First-principles data

formula & symmetry & case & theory & remark & result & lab value \\
\hline
Sn$_{3}$Se$_{4}$ (tin selenide) & C2/m, monoclinic & (0 0 1) face, 6.2 Å thin film & HSE & - & ionization energy 5.39 eV & - \\
YbOBr & P4/nmm, tetragonal & ultrathin sheet, layer count 3 & rVV10 & - & cleavage energy 0.36 J/m2 & - \\
LiBa$_{3}$Ru$_{2}$O$_{9}$ (lithium barium ruthenium oxide) & P-3m1, trigonal & - & r²SCAN & - & lattice constant a 5.675 Å; lattice constant c 6.987 Å & - \\
Mg$_{9}$In$_{2}$Sn intermetallic & P4/mmm, tetragonal & neutral magnesium vacancy (site 2 of 4), 24-atom supercell & r²SCAN & - & density of states within about 0.4 eV of the Fermi level 0.394 states/eV per atom & - \\
Nb$_{2}$Ti$_{3}$C$_{5}$ (niobium titanium carbide) & C2/m, monoclinic & (1 0 0) face, 13.3 Å thin film & HSE & - & theoretical band gap 0.00 eV & - \\
Nb$_{8}$Rh intermetallic & I4/mmm, tetragonal & (1 1 0) face, 20.5 Å thin film & GGA-PBEsol & - & surface energy 2.64 J/m2 & - \\
orthorhombic FeSi$_{2}$ & - & chromium-for-iron substitution (site 2 of 2), 1 in every 8 substituted & HSE & doubtful & theoretical widest gap near the Fermi level 0.953 eV & undoped FeSi2 (β, Cmce): band gap = 0.85 eV (direct) \\
A15-type V$_{3}$Ge & - & rhodium-for-germanium substitution, 1 in every 8 substituted & HSE & - & density of states within about 0.4 eV of the Fermi level 0.734 states/eV per atom & - \\